At the DFT-PBEsol level, Na₂H₂OTe [Pm] shows a ΔHf of -0.85 eV per atom. At the DFT-PBEsol level, V₄HCl [P1̄] (remark: doubtful: it includes the strain energy of another functional's geometry) shows a ΔHf of -0.02 eV per atom.